Computed values

Task: estimate the rev-vdW-DF2 result for solid Cd2(S2CNEt2)4 (molecular crystal, space group P21/c, 2 formula units per primitive cell).
Answer: mean Cd-S bond length 2.652 Å, shortest intermolecular S-H contact 2.71 Å, shortest intermolecular C-H contact 2.66 Å, shortest intermolecular S-C contact 3.60 Å and shortest intermolecular Cd-C contact 3.87 Å